DFT results

DD-r2SCAN predicts that $\mathrm{Au_{i}}$ in β-Si$_3$N$_4$ (in its lowest form at each charge) (remark: not checked against measurements) has a minimum principal component of the elastic dipole tensor, charge state -1, Fermi level at the valence band maximum (positive for expansion) of 7.1 eV, an intermediate principal component of the defect elastic dipole in charge state -1, Fermi energy at the valence-band maximum, positive for a defect that expands the host of 9.8 eV and a largest eigenvalue of the defect force-dipole tensor at charge -1, with the Fermi level at the valence band edge (positive when the defect expands the lattice) of 9.8 eV.

CCSD(T)//ωB97X-D3(BJ) gives the gas-phase dissociative electron attachment e⁻ + CrBr → Cr + Br⁻ (remark: not checked against measurements) a thermochemical reaction threshold ΔE(0 K) of 0.05 eV.

ωB97M-V//r2SCAN+rVV10 gives the reaction BuNH2* → BuNH2 at a full inhibitor layer of butylamine (bound by BuNH2 + OH* → C4H10N* + H2O; 3.6 per nm²) on a-Al$_2$O$_3$ (7.2 OH/nm²) (1.11 nm² cell) (remark: r2SCAN+rVV10 missed its lab check on layers' densities and losses; one patch of a glass that a learned potential made; the gaseous product is hardly bound there; the slab has a lower form) a reaction energy ΔE, products in the adsorbed state of 1.06 eV.

r²SCAN predicts that wurtzite Al$_{0.75}$Sc$_{0.25}$N doped with Si (6.25% of cation sites), charge-compensated by cation vacancies (2.08% of cation sites) (stress-free, one quasi-random Al32Sc12Si3N48 cell) (remark: the same calculation in r2SCAN+rVV10 missed its lab check) has an ordinary component of the high-frequency dielectric tensor, E ⊥ c of 4.78 and a high-frequency dielectric constant parallel to the c axis of 5.00.

transition-state theory on ωB97M-V//r2SCAN+rVV10 gives the reaction OH* + BuPO3H2 → O2P(OH)Bu* + H2O (BuPO3H2 = butylphosphonic acid) on methyl-terminated amorphous SiO$_2$ with residual OH (2.8 Si-CH$_3$ and 1.4 OH per nm²), a model of SiOCH (1.45 nm² cell, gas at 10 Pa) (remark: not checked against measurements; one patch of a glass that a learned potential made; the slab may have a lower form) an Arrhenius activation energy of the gaseous product's desorption step, 250 °C of 0.39 eV and a lg(k$_{des}$/s⁻¹) for gaseous product desorption, T = 250 °C of 11.5.

B2GP-PLYP-D3(BJ)//ωB97X-D3(BJ) gives the gas-phase dissociative ionization e⁻ + Cu(OMe)2 → Cu(OMe)⁺ + OCH3 + 2 e⁻ (remark: not checked against measurements) a thermochemical reaction threshold ΔE(0 K) of 10.28 eV.

HSE06 on r2SCAN+rVV10 geometries gives polar orthorhombic (Pca21) ZrO2 with Al on 6.25% of the cation sites and Ta on 6.25% of the cation sites (stress-free, one quasi-random Zr28Al2Ta2O64 cell, lowest unconstrained path found for polarization reversal in 32 formula units) (remark: not checked against measurements; the saddle is unconfirmed) a ferroelectric switching energy barrier of 6.9 meV per formula unit.

rev-vdW-DF2//r2SCAN+rVV10 predicts that tetrakis(dimethylamido)hafnium adsorbed on a full inhibitor layer of diethyl sulfide (bound by Et2S → C2H5S* + C2H5*; 2.5 per nm²), less one molecule per cell, on bare ruthenium(0001) (1.57 nm² cell) (remark: not checked against measurements) has a molecular ΔE$_{ads}$ (negative for binding) of -1.02 eV.

LDA on PBEsol geometries predicts that randomly placed interstitial H atoms in RhAl [Pm-3m] (11.8 per 100 lattice sites) has a DOS at E$_F$ of 0.37 states/(eV atom).

r2SCAN+rVV10 on rescaled r2SCAN geometries predicts that $\mathrm{H_{i}}$ in hexagonal V$_2$AlC [P6$_3$/mmc] (most stable site, H taken from H2 gas) (remark: not checked against measurements) has a solution energy E$_{sol}$ excluding zero-point energy of 0.24 eV and a ΔE$_{sol}$ (with r2SCAN ZPE correction) of 0.27 eV.

r2SCAN with a full core hole gives an O atom (neighbours Ga at 1.84 Å (which has 4 O), In at 2.19 Å (6 O), In at 2.28 Å (6 O), Zn at 2.35 Å (5 O); 2.68 Å from the defect) at an O vacancy (charge +2; the missing O was bonded to 2 In and 1 Zn; nearest metals Zn at 2.2 Å, In at 2.3 Å, In at 2.7 Å, Zn at 3.2 Å and In at 3.3 Å) in non-crystalline In–Ga–Zn oxide with [In]:[Ga]:[Zn] = 5:1:3 (remark: such values missed their lab check; a learned potential made the glass) an O K-edge absorption onset shift relative to the same atom without the defect of -0.10 eV and a shift of the intensity-weighted mean energy of the O K-edge absorption vs. the same atom with the defect absent of -0.15 eV.

DD-PBE0 on HSE06 geometries gives N on O's site in HfSiO4 [I41/amd] (charge 0, spin 1/2, about Cs symmetry, nucleus: O with 1 Si at 1.62 Å and 2 Hf at 2.11 to 2.28 Å, 2.85 Å from the atom with the most spin, mean of 2 alike) an isotropic ¹⁷O hyperfine constant A$_{iso}$ of -2.43 MHz, a ¹⁷O anisotropic hfi parameter (A∥ − a)/2 of -1.66 MHz, an electric quadrupole interaction constant eQV_zz/h of O-17 of -2.89 MHz and a spin density integrated over the atom's Voronoi cell of 0.007 electrons.

r2SCAN+rVV10 gives a supported Ni_5 cluster on bare TiN(111), Ti-terminated (unreacted with the surface) (remark: this method missed its lab check; the slab's magnetism may be an artefact) an energy of the heaped or upright form less the flat-lying form of 1.86 eV.

HSE06 on r2SCAN geometries predicts that a Zn atom (bonded to 4 O; to 5 O without the defect; 2.38 Å from the defect) at an O vacancy holding one H (charge -1; as H on metal; the missing O was bonded to 1 In, 1 Ga and 2 Zn; nearest metals Zn at 1.9 Å, Ga at 1.9 Å, In at 2.3 Å, Zn at 2.4 Å and Ga at 3.5 Å) in InGaZnO$_4$ in a low-density amorphous state at 5.53 g/cm³ (remark: such values missed their lab check; a learned potential made the glass; it may ionize in a larger cell; metals trap two of the electrons, and in HSE06 such forms are almost never as stable as charge +1) has a ⁶⁷Zn C_Q of -16.1 MHz.

ωB97X-D3(BJ) gives gaseous AsFCl2⁻ (doublet, anion of: dichlorofluoroarsine) a ZPE of 0.094 eV.

r2SCAN-D4/SMD//B3LYP-D4 gives the aqueous oxidation of the Ge-Ge bond of Ge(SiH3)2(OH)-GeH3 (a cluster model of SiGe) by HO2⁻ (3 further explicit waters, etchant at 1 mol/L, one-step oxidation) (remark: this method missed its lab check; ωB97M-V's barriers for Ge and SiGe are far above those from measured etch rates) a ΔG‡(25 °C, largest rise from reactants or any earlier minimum) of 36.2 kJ/mol and a base-10 logarithm of the per-bond Eyring rate in s⁻¹ at 25 °C and an etchant concentration of 1 mol L⁻¹ of 6.5.